We ran r²SCAN on tetragonal ordered AlP0.8As0.2 (I-4) and found that its ρ is 2.640 g/cm3, its mean nearest-neighbour distance is 2.380 Å, its cell length a is 8.723 Å, its unit cell dimension c is 5.518 Å and its mean Al-site bond distance (CN = 4) is 2.389 Å.